## Ta2TiSiC4 (P3m1), 40% unlike-species pairs, P3m1 ordering
PBEsol results
average DOS within approximately ±0.4 eV of the Fermi level: 0.405 states/eV per atom

## HfRhP (Pnma), +3% biaxial strain parallel to (001), zero out-of-plane strain
TM results
remark: doubtful
average DOS within approximately ±0.4 eV of the Fermi level: 0.249 states/eV per atom

## TaNb2Mn3 (I4/mmm)
BEEF-vdW results
average DOS within approximately ±0.4 eV of the Fermi level: 0.443 states/eV per atom

## FeCo3 (P4/mmm)
LDA results
remark: not the ground state; doubtful
average DOS within approximately ±0.4 eV of the Fermi level: 1.675 states/eV per atom
highest spin magnetic moment among all atomic sites: 1.599 μ_B
magnetocrystalline anisotropy energy E_MCA (positive favors an easy axis): 0.019 meV atom⁻¹
uniaxial magnetocrystalline anisotropy constant K_u (positive for easy axis): 0.307 MJ/m³
orbital magnetic moment of the most magnetic element: 0.045 μ_B